DFT results

[HSE06 with spin-orbit coupling] K2HgSnTe4 (space group I-42m, No. 121): single-axis share of the spin texture at the conduction band minimum in HSE06 = 50 %, HSE06 spin splitting at the conduction band minimum = 4 meV, Eg (HSE06+SOC) = 0.93 eV, HSE06 spin splitting at the valence band maximum = 14 meV, HSE06 valence-band-edge Rashba constant = 0.01 eV Å, linear-in-k spin-splitting parameter of the conduction band edge from HSE06 = 0.23 eV Å
[the Boltzmann equation for a metal (on r2SCAN's electron-phonon coupling, with PBEsol's spin-orbit correction)] Ta2CN (space group P6_3/mmc, No. 194), spin-orbit: if heavy: phonon-limited electrical resistivity at 300 K = 31.72 micro-ohm cm, minimum over directions of the phonon-limited resistivity ρ at 300 K (r2SCAN, with SOC correction if any) = 27.36 micro-ohm cm, ρ_max/ρ_min over directions (r2SCAN, SOC-corrected where applicable) = 1.26, electron mean free path λ at 300 K (r2SCAN, with any SOC correction) = 4.0 nm, τ_Drude (300 K, r2SCAN, SOC-corrected where applicable) = 7.7 fs, electrical resistivity of a square nanowire 8 nm wide at 300 K (r2SCAN, with any SOC correction) = 37.9 micro-ohm cm
[strained cells' stresses (r2SCAN+rVV10)] ordered Mg0.375Cd0.625Se2 (space group P1, No. 1), temperature: 600, bands: hse06, carriers: holes, doping: 19: longitudinal elastic modulus (AMSET input) = 95 GPa
[HSE06] C2F4 (space group P2_1/c, No. 14): computed energy band gap = 6.42 eV
[Boltzmann equation in r2SCAN] BaMn2As2 (space group I4/mmm), temperature: 300 (remark: without scattering by spins): average κL at 300 K (BTE, r2SCAN) = 4.09 W/(m K), lattice thermal conductivity along the least conductive direction at 300 K (r2SCAN) = 2.60 W/(m K), κph anisotropy (most conductive over least conductive direction) at T = 300 K in r2SCAN = 1.9
[r2SCAN+rVV10] (10-14)-oriented Bi2Sb2Te3 surface (space group R-3m, No. 166): γ_surf = 0.49 J m-2
[r²SCAN] LaNbO3(TeO3) (space group P-1): aa component of the lattice thermal conductivity tensor at 300 K (BTE with r2SCAN force constants) = 3.00 W/(m K), κL along b at 300 K (r2SCAN, phonon BTE) = 3.76 W/(m K), κL along c at 300 K (r2SCAN-BTE) = 2.35 W/(m K), mean free path above which phonons carry half of the heat at 300 K (Boltzmann transport, r²SCAN) = 26.6 nm, κL (avg., isotopically pure, 300 K, r2SCAN-BTE) = 2.98 W/(m K), four-phonon contribution to the total scattering rate of heat-carrying phonons at 300 K (BTE, r2SCAN) = 6.3 %
[r²SCAN] ScTc (space group Pm-3m, No. 221): computed energy band gap = 0.00 eV
[r2SCAN+rVV10] Rb3AgAu3 (space group Imm2, No. 44): mass density = 7.47 g/cc, energy relative to competing phases = 84 meV per atom, cohesion energy = 2.57 eV/atom, electronic density of states at the Fermi level N(EF) = 0.18 per eV per atom
[r²SCAN] TiSiAs (space group P4/nmm, No. 129): net magnetization = 0.00 μB/atom
[r²SCAN] HfW2N4 (space group Pbcm, No. 57): V/N = 11.2 Å^3/atom
[r²SCAN] LaCrOS2 (space group Pnma): largest local moment = 2.42 Bohr magnetons, saturation magnetization = 0.40 T, energy of the lowest non-ferromagnetic order relative to the ferromagnetic state = 1 meV per magnetic atom